DFT results

Within PET-OMAD-S (machine-learned potential), a (100)-oriented tetragonal Ca₄Sb₂N surface (I4/mmm, no. 139) (d_slab = 7.1 Å) is found to have a surface energy γ of 0.73 J m⁻².

a (100)-oriented monoclinic Au₃InAl surface (P2₁/m, no. 11) (d_slab = 10.8 Å) was studied in r²SCAN-L (remark: doubtful: the cells may differ in a second way, such as a distortion that only some of them made, so their differences needn't come from the stated change), where its WF equals 4.29 eV.